First-principles data

Task: estimate the VASP (PBEsol) result for 4H-SiC, doped with 10^18.65 cm⁻³ Al, grown at 1600 °C with anion share 0.7.
Answer: log10 of the hole concentration in cm⁻³ 17.95, log10 of the compensating charge density in cm⁻³ 12.98 and supersaturation Δμ -0.912 eV